Simulation summary

Within harmonic transition-state theory on r2SCAN+rVV10//rev-vdW-DF2, the reaction Ti(NH3)Cp2* → Ti(NH2)Cp2* + H* on N/Ti-terminated TiN(100) (remark: the same calculation in rev-vdW-DF2 missed its lab check on barriers; the barrier may be far too high, as the path may not begin at the reactant's lowest pose) is found to have a log10 of the forward rate constant in s⁻¹ (200 °C) of 5.3, a log10 of the forward rate constant in s⁻¹ (300 °C) of 6.6, a log10 of the forward rate constant in s⁻¹ (400 °C) of 7.5 and a log10 of the backward rate constant in s⁻¹ (300 °C, per site at unit coverages) of -2.4.

Within r2SCAN+rVV10//rev-vdW-DF2, adsorbed PF3 on RhAl(110) (mixed Al/Rh termination, P precoverage 7.9 nm⁻²) (1.01 nm² of surface per periodic cell) (remark: the same calculation in rev-vdW-DF2 missed its lab check on clean surfaces; the layer has a lower arrangement that the search missed; the search may have missed a lower arrangement of the layer) is found to have an adsorption energy (negative if bound) of -0.47 eV.

An O atom (neighbours Zn at 2.00 Å (which has 4 O), Zn at 2.01 Å (4 O), Zn at 2.06 Å (4 O), In at 2.06 Å (4 O); 2.26 Å from the defect) at an O vacancy (charge +2; the missing O was bonded to 2 In and 2 Zn; nearest metals Zn at 2.2 Å, In at 2.5 Å, In at 2.6 Å, Zn at 2.7 Å and Zn at 3.1 Å) in a-In-Zn-O (cation ratio In:Zn = 1:2) (1 eV smearing, energy calibration from the experimental ZnO peak position) was studied in LAK with a full core hole on r2SCAN geometries (remark: not checked against measurements; a learned potential made the glass), where its peak cross-section of the O K-edge absorption (1st of 2 peaks) equals 1.18 Mb and its peak cross-section of the O K-edge absorption (2nd of 2 peaks) equals 0.48 Mb.

An ordered monolayer of the carboxylic acid C7H5F9O2 (R-COOH → RCOO* + H*, R = 1H,1H,2H,2H-perfluorohexyl, H* on a surface anion) on adsorbate-free wurtzite-structure ZnO(10-10) (packing density 2.39 molecules/nm², 2 per supercell) was studied in rev-vdW-DF2 (remark: this kind of calculation missed its lab check; such tilts were far too large), where its mean tilt of the tails from the surface normal equals 58 degrees.

An O atom (bonded to 3 Ga; 3.63 Å from the defect) at interstitial H (charge +1; as a hydroxyl; nearest metals Ga at 2.5 Å, Ga at 2.5 Å, Ga at 2.8 Å, Ga at 2.9 Å and Ga at 3.2 Å) in amorphous-phase Ga2O3 was studied in HSE06 on r2SCAN geometries (remark: such values missed their lab check; a learned potential made the glass; includes a lasting rearrangement of the glass), where its quadrupole coupling C_Q of ¹⁷O equals 4.78 MHz.

Within DFT (r2SCAN), an Sn atom dissolved interstitially in amorphous TiB2 (relaxed from the largest voids, site-averaged) (remark: this method missed its lab check; a learned potential made the glass; an estimate, as the glass settled further at some sites; the glass settled further at some sites; single hops understate the barrier to diffusion) is found to have a solution energy at the easiest hop's saddle (against bulk Sn) of 4.66 eV.

Within r2SCAN+rVV10, zb-ZnO:Co with Co on 16.7% of cation sites (fully relaxed, single Zn40Co8O48 SQS) (remark: the same calculation in HSE06 missed its lab check; an electronic state is unsure; a structure has almost no gap, so the k-mesh may be too coarse) is found to have a computed band gap (counting any defect levels) of 0.0 eV.

Within HSE06 on r2SCAN geometries, an O atom (bonded to 1 In and 2 Ga; 3.47 Å from the defect) at interstitial H (charge -1; as a hydroxyl; nearest metals Ga at 2.6 Å, Ga at 2.6 Å, Ga at 2.8 Å, Ga at 3.4 Å and Zn at 3.4 Å) in amorphous In-Ga-Zn-O (In:Ga:Zn = 2:3:1) (remark: such values missed their lab check; a learned potential made the glass; it may ionize in a larger cell; metals trap two of the electrons, and in HSE06 such forms are almost never as stable as charge +1) is found to have a quadrupole coupling C_Q of ¹⁷O of 5.33 MHz.